DFT results

Compound  Space group  Method  Energy relative to the I4/mcm structure [meV/atom]
SrHfO3  P4/mbm  vdW-DF-C09  7.49